First-principles data

formula & symmetry & system & functional & density of states within about 0.4 eV of the Fermi energy [states/eV per atom] \\
\hline
TiNbMoSi$_6$ & P2 & neutral $\mathrm{V_{Nb}}$, 36-atom supercell & r2SCAN meta-GGA & 0.317 \\
NaBiH$_6$ & R-3 & $\mathrm{Sn_{Bi}}$, substitution level 1/4 & DFT (PBEsol) & 0.173 \\